DFT results

orthorhombic In5Ba2P5 [Pnma]
functional: r²SCAN+rVV10
heat of formation: -0.7 eV atom⁻¹

Ba6Au3P [P21/c]
functional: r²SCAN
heat of formation: -0.7 eV atom⁻¹

tetragonal In2ScCa [P4/mmm]
functional: r²SCAN
heat of formation: -0.5 eV atom⁻¹

tetragonal FeCu2O4 [I41/amd]
functional: r²SCAN+U
heat of formation: -1.0 eV atom⁻¹

LaCo6Ga12 [R-3m]
functional: r²SCAN
heat of formation: -0.2 eV atom⁻¹

rhombohedral Ta4ScC5 [R-3m]
functional: r²SCAN
heat of formation: -0.8 eV atom⁻¹

monoclinic UCdLi2Se4 [P2/m]
functional: r²SCAN
heat of formation: -1.3 eV atom⁻¹

orthorhombic InRb2CsP2 [Ibam]
functional: r²SCAN+rVV10
heat of formation: -0.5 eV atom⁻¹

monoclinic Ra2HOAt [C2/m]
functional: r²SCAN+rVV10
heat of formation: -1.8 eV atom⁻¹

monoclinic CoZnAs2O7 [P21/c]
functional: r²SCAN+U
heat of formation: -1.5 eV atom⁻¹

trigonal Ca3Te2S [P-3m1]
functional: r²SCAN+rVV10
heat of formation: -2.1 eV atom⁻¹

tetragonal ZnMg30CuO32 [P4/mmm]
functional: r²SCAN
heat of formation: -2.9 eV atom⁻¹